DFT results

Crystal  Space group  System  Method  Remark  Result
CNVW<sub>3</sub>  Imm2  -3% isotropic strain within the (010) plane  rev-vdW-DF2  -  density of states within about 0.2 eV of the Fermi level 0.394 states/eV per atom
TaTi<sub>2</sub>W<sub>5</sub>  C2/m  +4.5% isotropic strain within the (001) plane  LDA  -  density of states within about 0.2 eV of the Fermi level 0.827 states/eV per atom
V<sub>4</sub>W  R-3m  -  r2SCAN  -  density of states within about 0.2 eV of the Fermi level 1.373 states/eV per atom
Bi<sub>3</sub>GaIn<sub>2</sub>  I-4m2  -  PBEsol  -  density of states within about 0.2 eV of the Fermi level 0.125 states/eV per atom; shear modulus (Hill average) 15.02 GPa; Young's modulus (Hill average) 39.76 GPa; elastic constant C11 59.84 GPa; elastic constant C12 21.77 GPa; elastic constant C13 31.03 GPa
MgNScY<sub>2</sub>  P4/mmm  -  SCAN+rVV10  -  density of states within about 0.2 eV of the Fermi level 0.568 states/eV per atom
ScLa  P-6m2  -  PBEsol  -  density of states within about 0.2 eV of the Fermi level 2.038 states/eV per atom; mean Fermi velocity 2.157 10⁵ m/s; Drude plasma energy (mean over directions) 3.631 eV; Drude plasma energy (in the basal plane) 3.451 eV; Drude plasma energy (along c) 3.967 eV; resistivity times mean free path, ρλ (mean over directions) 11.36 10⁻¹⁶ Ω m²
HfSe<sub>2</sub>Te<sub>2</sub>Ti  P2/m  uniaxial strain ε = +2% along [010]  optB88-vdW  -  density of states within about 0.2 eV of the Fermi level 0.278 states/eV per atom; energy relative to the unstrained cell 2.009 meV/atom; uniaxial stress, positive in tension 1.251 GPa
MoP<sub>4</sub>Ta<sub>2</sub>W  Pmm2  -  HSE06  -  density of states within about 0.2 eV of the Fermi level 0.279 states/eV per atom
AlAsNSc  R3m  at the lattice parameters of GaAlNAs  BEEF-vdW  -  density of states within about 0.2 eV of the Fermi level 0.121 states/eV per atom
NbRe<sub>2</sub>Ta<sub>3</sub>  P4/mmm  -  LDA  -  density of states within about 0.2 eV of the Fermi level 0.403 states/eV per atom
AsCuPd  P4/nmm  at the lattice parameters of RhPdAs  r2SCAN  -  density of states within about 0.2 eV of the Fermi level 0.473 states/eV per atom; Drude plasma energy (mean over directions) 6.678 eV; Drude plasma energy (in the basal plane) 7.071 eV; Drude plasma energy (along c) 5.812 eV; resistivity times mean free path, ρλ (mean over directions) 8.632 10⁻¹⁶ Ω m²; resistivity times mean free path, ρλ (in the basal plane) 7.736 10⁻¹⁶ Ω m²
Ca2NiP  Amm2  -  HSE06  -  density of states within about 0.2 eV of the Fermi level 0.502 states/eV per atom; mean Fermi velocity 3.449 10⁵ m/s
Cd<sub>5</sub>SSe<sub>2</sub>Te<sub>2</sub>  R3m  -  LDA  -  density of states within about 0.2 eV of the Fermi level 0.248 states/eV per atom
CaY<sub>3</sub>  P-6m2  -  r2SCAN-L  -  density of states within about 0.2 eV of the Fermi level 1.859 states/eV per atom; mean Fermi velocity 1.341 10⁵ m/s
Al<sub>2</sub>CuNi<sub>4</sub>Zn  Cmmm  -  vdW-DF-cx  -  density of states within about 0.2 eV of the Fermi level 0.354 states/eV per atom
Cu<sub>2</sub>LiSr  R-3m  -  PBEsol  doubtful  density of states within about 0.2 eV of the Fermi level 0.361 states/eV per atom